## orthorhombic ZrTiC (zirconium titanium carbide) (Pmmn)
DFT (r2SCAN) results
minimum Ti–C interatomic distance: 2.14 Å
minimum Zr–C interatomic distance: 2.25 Å

## orthorhombic Mg4PdGa3 intermetallic (Pmm2)
DFT (r2SCAN) results
minimum Pd–Ga interatomic distance: 2.57 Å
nearest-neighbour spacing d(Ga–Ga): 2.63 Å
minimum Mg–Pd interatomic distance: 2.70 Å
minimum Mg–Ga interatomic distance: 2.75 Å

## orthorhombic BaF (barium fluoride) (Fddd)
DFT (r2SCAN) results
minimum Ba–F interatomic distance: 2.66 Å

## VO2F (P31)
DFT (r2SCAN) results
minimum V–O interatomic distance: 1.62 Å
minimum V–F interatomic distance: 1.85 Å